[RPBE//rev-vdW-DF2] CH3C* + O* -> CH2C* + OH* on Ir (100) (remark: not checked against measurements): reaction energy (each species adsorbed separately) = 0.17 eV
[rev-vdW-DF2] elementary step *N2O → *N2 + *O on Rh(111) in the presence of 1.9 adsorbed MeCp per nm², supercell area of 1.57 nm² (remark: not checked against measurements): reaction energy (each species adsorbed separately) = -2.31 eV